Calculations on rock-salt magnesium sulphide with r²SCAN yield a bulk modulus of 80 GPa. When MgS (Fm-3m) is measured, the bulk modulus is 78.9 GPa.

Calculations on MgPd2F8 in C2/m, no. 12 with r²SCAN yield a bulk modulus of 62 GPa.

With r²SCAN, we obtain for Y4Ir2Ga in R-3m a bulk modulus of 95 GPa.

With r²SCAN, we obtain for Ba3Pt8Zn in R3m a bulk modulus of 113 GPa.

With r²SCAN+rVV10, we obtain for IrCl4F6 in P21/c, no. 14 a bulk modulus of 13 GPa.

Calculations on ScPS4 (scandium thiophosphate) in P21/c, no. 14 with r²SCAN+rVV10 yield a bulk modulus of 26 GPa.

Calculations on ScPdAuGa in F-43m, no. 216 with r²SCAN yield a bulk modulus of 130 GPa.

With r²SCAN+rVV10, we obtain for Cr(N2H5)2(SO4)2 (chromium(II) hydrazinium sulfate) in P-1, no. 2 a bulk modulus of 46 GPa.